Simulation summary

The Ge<sub>N</sub> defect in β-trisilicon tetranitride (N site with 3 Si ligands, mean bond length 1.73 Å, net spin moment 1 μB when the charge is +2 and 0 μB when it is +1) was studied in HSE (remark: one charge is never the lowest (negative U); such barriers missed their lab check, and real ones can be far lower), where its classical activation energy for hole capture at charge +1, from the CC diagram equals 0.08 eV and its Marcus-theory energy barrier to hole capture, initial charge +1 equals 0.09 eV.
Within scalar-relativistic LDA, an isolated pair of neutral Be and Ca atoms (lowest electronic state found, relative to the separate atoms) (remark: not checked against measurements) is found to have an interaction energy ΔE<sub>int</sub> at 2.2 Å of 0.668 eV, an interaction energy ΔE<sub>int</sub> at 2.4 Å of 0.227 eV, an interaction energy ΔE<sub>int</sub> at 2.6 Å of -0.068 eV and an interaction energy ΔE<sub>int</sub> at 2.8 Å of -0.315 eV.
Within HSE06 on r2SCAN geometries, an O atom (bonded to 1 In and 2 Ga at 1.81 to 2.20 Å) in low-density non-crystalline InGaZnO<sub>4</sub> (mass density 5.24 g/cm³) (sample 3, generated by quenching, no defect introduced) (remark: such values missed their lab check; a learned potential made the glass; the sign means little, as η is near 1) is found to have a NQCC C_Q for ¹⁷O of 4.98 MHz.
Within B2GP-PLYP-D3(BJ)//ωB97X-D3(BJ), dissociative electron attachment to gas-phase SiH<sub>2</sub>(OH) yielding SiH(OH)⁻ + H (remark: not checked against measurements) is found to have a thermochemical onset at 0 K of 2.09 eV.
The Na<sub>Ga</sub> defect in β-gallia (C2/m) (charge -1, spin 1/2, on the Ga site with 6 O at a mean 2.00 Å, about C1 symmetry, nucleus: Ga with 4 O at 1.81 to 1.90 Å, 1.9 Å from the atom with the most spin) was studied in r2SCAN on HSE06 geometries (remark: the isotropic part lacks core polarization; in a test radical the isotropic part was over 25% off the all-electron value), where its Fermi contact term for ⁶⁹Ga equals -81.6 MHz and its Ga-69 dipolar hyperfine constant A<sub>dip</sub> (A∥ = A<sub>iso</sub> + 2A_dip) equals -1.91 MHz.
gaseous AsH2I (name: iodoarsine) was studied in CCSD(T)//ωB97X-D3(BJ) (remark: not checked against measurements; probably a little low, as the bonds to iodine come out too short), where its E(neutral) − E(anion) with both at the neutral equilibrium geometry equals 0.20 eV and its E(neutral) − E(anion) at the anion's equilibrium geometry equals 2.09 eV.
Within LAK on r2SCAN geometries, an O atom (bonded to 3 In and 1 Zn at 2.14 to 2.25 Å) in amorphous 5:1:6 indium-gallium-zinc oxide (sample 2, generated by quenching, no defect introduced) (remark: such values missed their lab check; a learned potential made the glass; the sign means little, as η is near 1) is found to have a NQCC C_Q for ¹⁷O of -1.53 MHz.
wurtzite AlN with Ca on 8.33% of the cation sites and Ti on 8.33% of the cation sites (stress-free, one quasi-random Al40Ca4Ti4N48 cell, uniform polarization reversal through the layered hexagonal structure) was studied in GGA-PBEsol (remark: not checked against measurements), where its ferroelectric switching barrier equals 146.2 meV per formula unit, its energy of the switched state relative to the initial state, with the dopant sites unchanged equals 13.8 meV per formula unit and its spontaneous polarization P<sub>s</sub> (half the switched charge along c) equals 125.7 μC/cm².
the reaction 7 TiSi(s) + SiH3N(CH3)2(g) → 4 TiSi2(s) + 2 TiC(s) + TiN(s) + 9/2 H2(g) was studied in rev-vdW-DF2 (remark: not checked against measurements), where its E<sub>elec</sub>(products) − E<sub>elec</sub>(reactants) equals -2.38 eV, its reaction free energy at 200 °C with each gas at 1 bar equals -4.92 eV, its reaction free energy at 300 °C with each gas at 1 bar equals -5.29 eV and its reaction free energy at 400 °C with each gas at 1 bar equals -5.67 eV.
Within DD-PBE0 on r2SCAN geometries, an extra Al atom in amorphous Y2O3 (charge +1, mean over cells) (remark: not checked against measurements; a learned potential made the glass; charge or spin leaves the guest in some cells; a saddle is unconfirmed; a lower path may be missing) is found to have a barrier to diffuse 10 Å from its lowest-energy site of 3.53 eV.
the SiCl<sub>2</sub>F<sub>2</sub>_ads → SiClF<sub>2</sub>_ads + Cl_ads step on the Ru/Si-terminated surface of CsCl-type RuSi(110) was studied in optB88-vdW//rev-vdW-DF2 (remark: not checked against measurements), where its energy of reaction with all species adsorbed separately equals -0.85 eV.
The O atom (of those within 4 Å) whose 1s level changes most at an O vacancy holding one H (charge +1) in amorphous In-Ga oxide (In:Ga = 1:2) was studied in HSE06 on r2SCAN geometries (remark: such values missed their lab check; a learned potential made the glass; some sites include a lasting rearrangement of the glass), where its mean absolute ¹⁷O NQCC (C_Q) of 6 oxygen sites equals 5.63 MHz, its smallest absolute ¹⁷O NQCC (C_Q) of 6 oxygen sites equals 3.30 MHz, its max abs(C_Q) of ¹⁷O over 6 sites equals 6.92 MHz and its 1σ scatter of absolute ¹⁷O C_Q values over 6 sites equals 1.25 MHz.